According to DFT (r2SCAN), SrRh4Ge6 (No. 121) has a volume of 18 Å³/atom.
At the DFT (r2SCAN) level, the (211) surface of Ca2ScGaO5 (Ima2) shows a surface energy of 1.3 J/m2.
According to r2SCAN+U, Mn7F16 (P-1) has a net magnetic moment of 1.0 μB/atom.
At the r2SCAN+rVV10 level, the (100) surface plane of Ba2Zr3S8 (No. 12) shows a surface energy of 0.4 J/m2.
According to evGW0 from r2SCAN, alpha-Zn2V2O7 has a least direct gap by evGW0 of 5.23 eV.
According to hybrid DFT (HSE06), the neutral O vacancy (VO) in AlGeO3 (No. 162) has a change of the net moment by a vacancy of 0.00 μB.
At the the study of a defect in DD-RSH-CAM (with r2SCAN's lattice and size correction) level, a H interstitial (H_i) in Zn2TiO4 (No. 74) shows a formation energy of interstitial H⁺ at the valence-band top, from H2 gas, by DD-RSH-CAM of -2.31 eV.
According to HSE06 with independent particles, at 589 nm, zinc-blende SiC (wavelength: 589) has a refractive index at 589 nm, if that lies below the direct gap, on HSE06's bands of 2.50 and a birefringence at 589 nm, if that lies below the direct gap, on HSE06's bands of 0.000.